Simulation summary

With r2SCAN+rVV10, we obtain for triclinic C10H22O4SeSn2 (P-1) an average Bader charge of Sn of 1.84 e, an average Bader charge of H of 0.04 e, an average Bader charge of C of 0.04 e, an average Bader charge of O of -1.29 e and an average Bader charge of Se of 0.23 e. With r2SCAN+rVV10, we obtain for monoclinic C9H15NO7 (Cc) a m_e* (DOS) of 3.4 m₀, an effective DOS N_c (T = 300 K) of 1.6e+20 per cm³, an energy of the next conduction band above the lowest one of 0.12 eV, an effective hole mass of 7.4 m₀, a m_dh* of 10 m₀ and an effective DOS N_v (T = 300 K) of 8.4e+20 per cm³. With r2SCAN+rVV10, we obtain for triclinic C11H18CdO10 (P-1) a mean Bader atomic volume of cadmium of 15.0 Å³, a mean Bader atomic volume of hydrogen of 4.3 Å³, a mean Bader atomic volume of carbon of 8.3 Å³ and a mean Bader atomic volume of oxygen of 16.4 Å³. With r2SCAN+rVV10, we obtain for triclinic C18H28FeN14O2Se2 (P-1) an occupation n_2p per N atom of 3.0, a mean energy of the filled nitrogen 2p states measured from the valence band edge of -5.61 eV, an occupation n_1s per H atom of 0.6, a mean energy of the filled hydrogen 1s states measured from the valence band edge of -7.10 eV, an occupation n_4p per Se atom of 4.3 and a mean energy of the filled selenium 4p states measured from the valence band edge of -2.37 eV.